Formula & System & Functional & Remark & Result \\
\hline
(101) surface of α-cristobalite SiO$_{2}$ with a single-silanol density of 4.9 nm⁻² & Ru atom (in HORu; bonded to O, and to 2 O of the surface) of the adsorbed product of the step O-Ru(EtCp)* + H2O + H2O → O-Ru(OH)* + EtCpH + H2O (earlier: Ru(EtCp)(dmpd) binds at O-H and loses dmpd as Hdmpd; dmpd = 2,4-dimethylpentadienyl), surface coverage 0.61 nm⁻² & HSE06 ΔSCF on r2SCAN+rVV10 geometries & not checked against measurements; the product may have lower forms; less sure, as electrons probably drifted into a level that the hole pulls down; about the mean of a spin-split line; functionals disagree widely; less sure for a transition metal in a compound & core-level Ru 3d5/2 binding-energy shift (relative to Ru bonded to 10 C in gaseous Ru(EtCp)(dmpd)) 3.81 eV \\
surface reaction CH$_{3}$(a) → CH$_{2}$(a) + H(a) on Rh(211) with CH$_{3}$ preadsorbed at 7.5 nm⁻² & slab cell with a surface area of 1.07 nm² & optB88-vdW//rev-vdW-DF2 & not checked against measurements; an adsorbed state may be short-lived & reaction energy with each species adsorbed separately -0.18 eV \\
O-covered Mo(110) (0.50 ML, threefold sites, 2×1) & C atom (in C13H17HfO; bonded to H, 2 C and Hf; one of 8 alike) of reacted Hf(MeCp)2Me(OMe) (split into C13H17HfO (on Mo and O) and CH3 (on Mo)), surface coverage 0.55 nm⁻² & r2SCAN ΔSCF on r2SCAN+rVV10 geometries & its lab check passed, but had no case like this; other products may be lower & E$_{B}$(C 1s) (E$_{F}$ = 0, calibrated to one experimental line) 284.56 eV \\
Te-doped InN (P63mc, 2.78% of N sites substituted, 8.9×10²⁰ cm⁻³) & periodic neutral impurities, r2SCAN lattice of the undoped host, spin-orbit coupling neglected & r2SCAN & not checked against measurements & band velocity at E$_{F}$ normalised to the undoped value after correction for band folding by the dopant array 1; spectral weight of the unfolded band at the Fermi surface 94 %; contribution of tellurium orbitals to the band on the Fermi surface (FS) 1.3 %; wavefunction weight of the undoped band on the replaced atom at k$_{F}$ 1.7 % \\